First-principles data

4H-silicon carbide, Cl_i defect by r2SCAN meta-GGA => distance between Cl and its nearest neighbor C in the +1 charge state 1.68 angstrom, distance between Cl and its nearest neighbor C in the 0 charge state 1.68 angstrom, distance between Cl and its nearest neighbor C in the -1 charge state 1.70 angstrom